r²SCAN gives CoFe4Ga4 (I4/mmm, tetragonal) a net magnetic moment of 1.3 μB/atom.
r²SCAN gives VZn (Cmme, orthorhombic) a net magnetic moment of 0.0 μB/atom.